Ru(0001), with a quarter layer of O in hcp hollows (2×2), HfCl4 adsorbed on a full inhibitor layer of butanethiol (bound by BuSH → C4H9S* + ½ H2; 5.7 per nm²), less one molecule per cell,, 1.76 nm² cell, gas at 10 Pa
functional: transition-state theory on rev-vdW-DF2//r2SCAN+rVV10
remark: not checked against measurements; the reference layer relaxed to a lower form; with estimated vibrations
log10 of the equilibrium fractional coverage of the molecular (non-dissociated) precursor state at 250 °C, ignoring its reactions: -10.2